First-principles data

Formula, Space group, Functional, Remark, γ_surf [J m⁻²], measured
BST50(01-12) surface, "R3m, No. 160", r2SCAN+rVV10, may be polar, 1.40, -
Be7B3(110) surface, "Im-3m, No. 229", r2SCAN meta-GGA, -, 0.88, -
hexagonal tungsten carbide(10-11) surface, -, GGA-PBEsol, -, 4.22, WC (P-6m2): mean surface energy = 2.8 J/m²
Ti3ON(20-25) surface, "R-3, No. 148", r2SCAN meta-GGA, -, 2.17, -